Computed values

Ga4Te3Se (space group P3m1) (at 4.5 GPa) was studied in rVV10 (remark: without LO-TO splitting), where its highest zone-center phonon equals 295 cm-1.

BaSrAuAs (space group F-43m) (at the lattice parameters of BaSrAuSb) was studied in M06-2X, where its theoretical smallest direct gap equals 3.139 eV.

Hf2InC MAX phase (P = 4 GPa) was studied in WC, where its density of states within about 0.2 eV of the Fermi level equals 0.245 states/eV per atom.

YCo2NiB (space group P4/mmm) was studied in HSE06, where its Poisson's ratio (Hill average) equals 0.296, its longitudinal speed of sound in a polycrystal equals 6.205 km/s, its transverse speed of sound in a polycrystal equals 3.343 km/s and its elastic Debye temperature equals 484.9 K.

Within evGW0@r²SCAN, ZrSiO4 (space group P63mc) is found to have a theoretical band gap of 7.33 eV. As measured, ZrSiO4 (phase not stated) has a band gap of 6.5 eV (approximate).

Cu2CdSiO4 (space group C2/m) was studied in SevenNet-l3i5 (machine-learned potential), where its lowest optical phonon at the zone centre (negative if imaginary) equals 80.85 cm⁻¹.

Within r2SCAN, Cr4Ru (space group I4/m) is found to have a volume of 11.8 Å³/atom.

Co3Si (space group Fm-3m) was studied in r2SCAN, where its density equals 7.999 g/cm³, its mean distance to the nearest neighbour equals 2.399 Å, its lattice constant a equals 5.541 Å and its mean distance from the Co site to its 8 nearest neighbours equals 2.399 Å.

CeOBr (space group P4/nmm) was studied in r2SCAN, where its largest spin moment on one atom equals 0.943 μB.

Within PBEsol, La2CF2 (space group P-3m1) is found to have a volume of 17.7 Å³/atom.

Within PBEsol, Ga2Al4N5P (space group P3m1) (+1.5% biaxial strain in the (11-20) plane) is found to have a lowest optical phonon at the zone centre (negative if imaginary) of 69.40 cm⁻¹.

Within HSE06, ZrSi2C3 (space group Imm2) is found to have a lattice constant a of 3.207 Å, a lattice constant c of 4.556 Å, a density of 4.206 g/cm³, a mean distance to the nearest neighbour of 1.927 Å and a mean distance from Zr to its 4 nearest neighbours of 2.180 Å.

PN2Br5 (space group P1) was studied in rev-vdW-DF2, where its lowest optical phonon at the zone centre (negative if imaginary) equals 37.83 cm⁻¹.

Pd5PtCu2 (space group I4/mmm) was studied in EAM (force field), where its shear modulus (Hill average) equals 53.09 GPa, its Young's modulus (Hill average) equals 144.4 GPa, its highest zone-centre vibration of the computed cell equals 225.9 cm⁻¹, its energy of mixing from Pt3Cu and Pd3Cu in the P4/mmm structure equals 19.33 meV/atom, its Poisson's ratio (Hill average) equals 0.360 and its longitudinal speed of sound in a polycrystal equals 4.388 km/s.

Within HSE12s, TiPt3In2 (space group P4/mmm) is found to have a theoretical band gap of 0.00 eV.

ordered Al0.5Ga1.5S3 (space group P1) was studied in WC, where its formation energy equals -0.77 eV/atom.

MgLa2Y (space group P4/mmm) was studied in optB88-vdW, where its theoretical band gap equals 0.00 eV.

Within PBEsol, Mg4Cu3In (space group P4/mmm) is found to have a lowest optical phonon at the zone centre (negative if imaginary) of 48.39 cm⁻¹.

BiNbO4 (space group Cmc21) (+2% biaxial strain in the (001) plane) was studied in HSE06, where its theoretical band gap equals 3.53 eV. In experiments on unstrained BiNbO4 (phase not stated), the band gap is 3.5 eV.

BaMnGe (space group P4/nmm) (P = 1 GPa) was studied in PBEsol (remark: without LO-TO splitting), where its highest zone-center phonon equals 280 cm-1.

MgIrNi2C (space group P4/mmm) was studied in PBEsol, where its formation energy equals -0.15 eV/atom.

Within PBEsol, Sc6TeO12 (space group R-3) is found to have a theoretical smallest direct gap of 3.519 eV.

InSnCrF6 (space group P3) was studied in HSE06, where its magnetic moment equals 0.33 μB/atom.

Sr2K2NiO2Se2 (space group I4/mmm) was studied in r2SCAN, where its lowest optical phonon at the zone centre (negative if imaginary) equals -40.11 cm⁻¹.

Within r2SCAN, YAgO2 (space group P63/mmc) (at 8 GPa) is found to have a volume of 15.5 Å³/atom.

Within HSEsol, Co7In (space group Fm-3m) (on the lattice of Rh7In) is found to have a density of states within about 0.2 eV of the Fermi level of 0.486 states/eV per atom, a spin polarisation near the Fermi level of -63.96 % and a largest spin moment on one atom of 2.040 μB.

Within vdW-DF2, Al2NP (space group P3m1) (biaxially strained by +0.5% in the (0001) plane) is found to have a theoretical band gap of 0.19 eV.

K2ScSbTe4 (space group P2/m) was studied in HISS, where its theoretical band gap equals 1.83 eV.

VO2 (space group Fm-3m) (at the lattice parameters of CrO2) was studied in PBEsol (remark: without LO-TO splitting), where its highest zone-center phonon equals 590 cm-1. In the lab, unstrained VO2 (low-temperature phase, P21/c) shows a highest zone-centre phonon of 710 cm⁻¹ (infrared-active, E perpendicular to a_m, infrared spectroscopy).

Ag2InGaSSe3 (space group P1) was studied in optPBE-vdW (remark: doubtful: the gap is so narrow that the bands may be inverted), where its electron effective mass equals 0.05 m_e.

Within GW (G₀W₀@r²SCAN), AgMnInS3 (space group P1) (-1% biaxial strain in the (001) plane) is found to have a theoretical band gap of 1.56 eV.

Within PBEsol, Co4Al4Si3Ge (space group I4mm) is found to have a bulk modulus of 154 GPa.